{"compound": "HfTiGe2O8", "space_group": "I-4", "system": "+0.8% biaxial strain in the (001) plane", "method": "PET-MAD-S 1.6 (machine-learned potential)", "average volume per atom [Å³/atom]": 10}
{"compound": "Hf2In2C", "space_group": "R-3m", "system": "+1.5% biaxial strain in the (0001) plane", "method": "PET-OMat-S (machine-learned potential)", "strain energy Es [meV/atom]": 6.170, "average in-plane normal stress (+ tensile, − compressive) [GPa]": 3.261}
{"compound": "yuanjiangite (AuSn)", "system": "+2% biaxial strain in the (0001) plane, other dimensions held", "method": "HSEsol", "electronic density of states near the Fermi level (within about 0.2 eV) [states/eV per atom]": 0.299, "mean Fermi speed [10⁵ m/s]": 12.97}
{"compound": "CdI2-type VTe2", "system": "+0.5% uniaxial strain along [0001]", "method": "rev-vdW-DF2", "unit-cell edge length a [angstrom]": 3.613, "unit-cell parameter c [angstrom]": 6.583, "crystallographic density Dx [g/cc]": 6.832, "mean NN distance [angstrom]": 2.695, "shortest Te–neighbor distance in the first coordination shell [angstrom]": 2.695, "maximum first-shell Te–neighbour separation r_max [angstrom]": 2.695, "measured": "unstrained VTe2 (CdI2 type, P-3m1): a = 3.689, c = 6.405 Å"}
{"compound": "CdBe7S5Se3", "space_group": "P3m1", "method": "r2SCAN", "strong-absorption edge at α = 10 × 10⁴ cm⁻¹ [eV]": 4.763, "power reflection coefficient at 589 nm [%]": 17.77, "real part of the complex refractive index at 589 nm": 2.458, "589 nm extinction coefficient": 0.000, "real part of the complex refractive index at 193 nm": 3.807, "193 nm extinction coefficient": 1.446}
{"compound": "In3CuAl3Ge2", "space_group": "P-62m", "method": "MACE-MPA-0 (machine-learned potential)", "C44 [GPa]": 14.48, "ν (Hill average)": 0.430, "polycrystalline longitudinal sound velocity [km s⁻¹]": 3.413, "transverse sound velocity vt of the polycrystalline aggregate [km s⁻¹]": 1.198, "Debye temperature from elastic constants [K]": 149.0}
{"compound": "In3Al2P2Sb3", "space_group": "R3m", "method": "PBEsol", "computed electronic band gap [eV]": 0.0}
{"compound": "LiIO3", "space_group": "P63", "system": "-1% uniaxial strain along [0001]", "method": "LDA", "conduction-band effective mass [m_0]": 0.58}
{"compound": "Pb5Sn3", "space_group": "P4/mmm", "method": "PET-OMat-S (machine-learned potential)", "C44 [GPa]": 5.88, "ν (Hill average)": 0.409, "polycrystalline longitudinal sound velocity [km s⁻¹]": 2.240, "transverse sound velocity vt of the polycrystalline aggregate [km s⁻¹]": 0.879, "Debye temperature from elastic constants [K]": 94.78}
{"compound": "Ta2FeCu", "space_group": "P4/mmm", "system": "on the lattice of Hf2FeCu", "method": "PBEsol", "C13 [GPa]": 129.4, "C33 [GPa]": 154.1, "C44 [GPa]": 34.23, "highest spin moment of any atom [μ_B]": 1.294, "ν (Hill average)": 0.396, "polycrystalline longitudinal sound velocity [km s⁻¹]": 3.787}
{"compound": "Rb2K2Zn2SnSi", "space_group": "Amm2", "method": "r2SCAN", "crystallographic density Dx [g/cc]": 3.125, "mean NN distance [angstrom]": 3.006, "unit-cell edge length a [angstrom]": 6.428, "lattice constant b [angstrom]": 10.92, "unit-cell parameter c [angstrom]": 7.974, "mean Zn-site bond distance (CN = 2) [angstrom]": 2.465}
{"compound": "SrAsF", "space_group": "Cmcm", "method": "SevenNet-l3i5 (machine-learned potential)", "remark": "doubtful: it relaxed to a cell whose proportions differ from the given one's by over 8%", "lowest zone-center optical phonon frequency (negative if imaginary) [cm^-1]": 49.40}